At the r2SCAN+rVV10 level, a C atom (in C4H12NO3Si; bonded to 3 H and O) of the adsorbed product of the step O-SiMe2(NMe2)* + O3 → O-SiMe(NMe2)(OOOMe)* (earlier: SiMe2(NMe2)2 binds at O-H and loses NMe2 as HNMe2) on α-cristobalite SiO2(101) with 4.9 single silanols per nm² (coverage 0.61 per nm²) (remark: the product may have lower forms) shows a bond length C-H of 1.09 Å, a bond length C-O of 1.43 Å and a height above the adsorbate-free surface's top heavy atom of 1.3 Å.

According to r2SCAN+rVV10, a C atom (in a molecule with no bond to the surface; bonded to 3 H and C) of intact adsorbed EtCOOH on Si(100)-(2×1) with every dimer capped by one OH and one H, the OH groups aligned on one side of the row (adsorbed at an areal density of 0.85/nm²) (remark: the surface is metastable, as it has a lower form; at best metastable, as a reacted form is lower) has a bond length C-H of 1.09 Å, a bond length C-C of 1.52 Å and a height above the adsorbate-free surface's top heavy atom of 2.6 Å.

According to r2SCAN+rVV10, a C atom (bonded to 3 H and C; 0.5 Å above the adsorbate-free surface's top heavy atom) of intact adsorbed AlEt3 on amorphous HfO2 with 6.7 F per nm² (coverage 0.84 per nm²) (remark: one small patch, and a learned potential made the glass; the surface is metastable, as it has a lower form) has a bond length C-H of 1.09 Å and a bond length C-C of 1.54 Å.

At the r2SCAN+rVV10 level, a C atom (bonded to 3 H and Si; one of 3 alike) of intact adsorbed SiMe3(NMe2) on clean hexagonal 4H-SiC(11-20) (adsorbed at an areal density of 0.93/nm²) (remark: at best metastable, as a reacted form is lower) shows a bond length C-H of 1.09 Å, a bond length C-Si of 1.87 Å and a height above the adsorbate-free surface's top heavy atom of 3.1 Å.

At the r2SCAN+rVV10 level, a C atom (bonded to 3 H and C) of intact adsorbed EtSH on chlorinated rutile TiO2(110), with 2.6 terminal Cl and 2.6 bridging Cl per nm² (adsorbed at an areal density of 0.87/nm²) shows a bond length C-H of 1.09 Å, a bond length C-C of 1.52 Å and a height above the adsorbate-free surface's top heavy atom of 1.9 Å.

At the r2SCAN+rVV10 level, a C atom (in C10H14IrO4; bonded to H and 2 C; C-C 1.40 to 1.42 Å) of the adsorbed product of the step O-H* + Ir(acac)3 → O-Ir(acac)2* + Hacac on hydroxylated alpha-phase Al2O3 (0001) with 15.3 × 10¹⁴ bridging OH groups per cm² (adsorbed at an areal density of 0.73/nm²) (remark: the product may have lower forms) shows a bond length C-H of 1.08 Å and a height above the adsorbate-free surface's top heavy atom of 4.2 Å.

According to r2SCAN+rVV10, a C atom (in C11H24N3Zr; bonded to H, 2 C and Zr; one of 5 alike) of reacted ZrCp(NMe2)3 (turned into C11H24N3Zr (with H from the slab, on O)) on Si0.5Ge0.5(100), with OH on each dimer's Si and H on its Ge, on alternate sides of the row (coverage 0.82 per nm²) (remark: one random arrangement of the alloy; other products may be lower) has a bond length C-H of 1.08 Å, a bond length C-C of 1.41 Å, a bond length C-Zr of 2.56 Å and a height above the adsorbate-free surface's top heavy atom of 3.8 Å.

According to r2SCAN+rVV10, a C atom (in C5H5; bonded to H and 2 C, and to W of the surface; C-C 1.47 to 1.49 Å, C-surface W 2.13 Å; one of 2 alike) of the adsorbed product of the step CoCp2 → Co(C5H5)* + C5H5* on clean W(110) (adsorbed at an areal density of 0.88/nm²) (remark: the product may have lower forms) has a bond length C-H of 1.08 Å and a height above the adsorbate-free surface's top heavy atom of 2.2 Å.

At the r2SCAN+rVV10 level, a C atom (bonded to 3 H and N; one of 2 alike) of intact adsorbed (3-dimethylaminopropyl)dimethylindium on a-InGaZnO4 (6.9 OH/nm²) (adsorbed at an areal density of 0.86/nm²) (remark: one small patch, and a learned potential made the glass; the surface is metastable, as it has a lower form; partly dissociated, with a bond stretched by over 18%; a bond of the surface opens) shows a bond length C-H of 1.09 Å, a bond length C-N of 1.48 Å and a height above the adsorbate-free surface's top heavy atom of 0.7 Å.

At the r2SCAN+rVV10 level, a C atom (bonded to 2 H and O, and to Ir of the surface) of intact adsorbed HCHO on Ir(111), with a quarter layer of O in fcc hollows (2×2) (coverage 0.98 per nm²) (remark: at best metastable, as a reacted form is lower) shows a bond length C-H of 1.09 Å, a bond length C-O of 1.42 Å, a bond length C-Ir (to the surface) of 2.08 Å and a height above the adsorbate-free surface's top heavy atom of 0.8 Å.

At the r2SCAN+rVV10 level, a C atom (in C3H10NSi; bonded to 3 H and Si; one of 3 alike) of the adsorbed product of the step SiMe3(NHSiMe3) → SiMe3* + NHSiMe3* on bare TiN(100) (coverage 0.86 per nm²) (remark: the program warned about the relaxation's electronic state; the product may have lower forms) shows a bond length C-H of 1.09 Å, a bond length C-Si of 1.88 Å and a height above the adsorbate-free surface's top heavy atom of 5.0 Å.

At the r2SCAN+rVV10 level, a C atom (in C2H6GaO; bonded to 3 H and C) of the adsorbed product of the step O-GaEt2* + H2O → O-GaEt(OH)* + C2H6 (earlier: GaEt3 binds at O-H and loses Et as C2H6) on rutile SnO2(110) bearing terminal and bridging OH at 4.7 and 4.7 nm⁻² respectively (adsorbed at an areal density of 0.78/nm²) (remark: the product may have lower forms) shows a bond length C-H of 1.09 Å, a bond length C-C of 1.53 Å and a height above the adsorbate-free surface's top heavy atom of 2.2 Å.

According to r2SCAN+rVV10, a C atom (bonded to H, C and S, and to Ge of the surface; one of 2 alike) of intact adsorbed thiophene on adsorbate-free Ge(100) with buckled Ge-Ge dimers in a p(2×2) arrangement (adsorbed at an areal density of 0.78/nm²) has a bond length C-H of 1.09 Å, a bond length C-C of 1.48 Å, a bond length C-S of 1.82 Å, a bond length C-Ge (to the surface) of 2.06 Å and a height above the adsorbate-free surface's top heavy atom of 1.6 Å.

According to r2SCAN+rVV10, a C atom (in C2H5S; bonded to 3 H and C) of reacted EtSH (split into C2H5S (on Y) and H (on O)) on bixbyite Y2O3(111) fluorinated to 3.1 bridge-bonded F atoms nm⁻² (adsorbed at an areal density of 0.52/nm²) (remark: other products may be lower) has a bond length C-H of 1.09 Å, a bond length C-C of 1.52 Å and a height above the adsorbate-free surface's top heavy atom of 2.6 Å.

According to r2SCAN+rVV10, a C atom (bonded to 2 H, N and C) of intact adsorbed EtNH2 on bare NiAl (110) substrate (adsorbed at an areal density of 1.08/nm²) has a bond length C-H of 1.09 Å, a bond length C-N of 1.48 Å, a bond length C-C of 1.52 Å and a height above the adsorbate-free surface's top heavy atom of 3.1 Å.

At the r2SCAN+rVV10 level, a C atom (bonded to H, N and 2 C; C-N 1.47 Å, C-C 1.54 Å) of intact adsorbed SiH3(NiPr2) on hydroxylated m-ZrO2(-111) at a bridging OH coverage of 4.5 nm⁻² (adsorbed at an areal density of 0.75/nm²) (remark: a bond of the surface opens) shows a bond length C-H of 1.10 Å and a height above the adsorbate-free surface's top heavy atom of 1.6 Å.